Simulation summary

1. orthorhombic MnNiO4Ti (Imma): LAK (remark: not the ground state) maximum local spin moment 4.423 μ_B
2. rhombohedral I4PbSn (R-3m): PBE+D3(BJ) bulk elastic modulus 14 GPa